Calculated properties

Calculations on ordered Cs0.5Li0.5Zn6Al (space group No. 164) with r2SCAN+rVV10 (remark: with most of the surface rearranged) yield an elongation of the equilibrium shape of 1.03, a flatness of the equilibrium shape of 1, a share of the equilibrium shape on its main form of face of 41 %, a mean surface energy of the equilibrium shape of 0.76 J/m², a formation energy of a 5 nm particle of 0.077 eV per atom and a sphericity of the equilibrium shape of 0.94.
Calculations on intermetallic RhHg2 (space group No. 123) with r2SCAN+rVV10 yield a net magnetic moment of 0.00 μB per atom.
Calculations on BaSr2Cu2Cd2P4 (space group No. 147) with HSE06 yield a calculated band gap of 1.02 eV.
With HSE06, we obtain for GeS2 (space group No. 137) a calculated band gap of 2.24 eV. As measured, GeS2 (amorphous) has an optical gap of 3.15 eV.
With r2SCAN, we obtain for BiAlSn6O16 (bismuth aluminum tin oxide) (space group No. 8) a bulk modulus of 197 GPa.
With r2SCAN+rVV10, we obtain for the (10-17) surface plane of Cs6SnO (cesium tin oxide) (space group No. 160) a surface energy of 0.19 J/m².
Calculations on Zr2AlSi3 (zirconium aluminum silicide) (space group No. 38) with r2SCAN yield a density of 4.76 g/cm³, a cohesive energy of 5.47 eV/atom and a states at Fermi level of 0.255 per eV per atom.
Calculations on the (11-20) surface plane of W(N3)6 (space group No. 147) with r2SCAN+rVV10 (remark: perhaps lowered by a distortion) yield a surface energy of 0.12 J/m².
With r2SCAN, we obtain for the (023) surface plane of intermetallic Sc2Rh3Al9 (space group No. 15) a surface energy of 1.88 J/m².
Calculations on the (001) surface plane of PtTe5 (platinum telluride) (space group No. 10) with r2SCAN+rVV10 yield a work function of 4.47 eV.
With r2SCAN, we obtain for the (011) surface plane of Bi12RhTa2ReO28 (space group No. 1) (remark: may be polar) a surface energy of 0.66 J/m².
Calculations on BeB12H12 (space group No. 84) with r2SCAN yield a formation energy of -0.17 eV per atom.
Calculations on Rb2CO3 (space group No. 14) with r2SCAN+rVV10 yield a shear modulus of 13 GPa and a Young's modulus of 34 GPa.
With r2SCAN, we obtain for intermetallic PrNiBi2 (space group No. 129) a formation energy of -0.58 eV per atom.
With r2SCAN, we obtain for the (110) surface plane of Sr4NiOsO8 (strontium nickel osmium oxide) (space group No. 65) a work function of 3.51 eV.
With r2SCAN, against HSE06's band edges, we obtain for the point defect Na_Sr in Sr4PtTi3O12 (strontium platinum titanium oxide) (space group No. 128) a defect's donor level, below the conduction-band bottom of 2.96 eV, a dopant acceptor level above the valence-band top of 0.46 eV and a defect's deepest level, from the nearer band edge of 0.46 eV.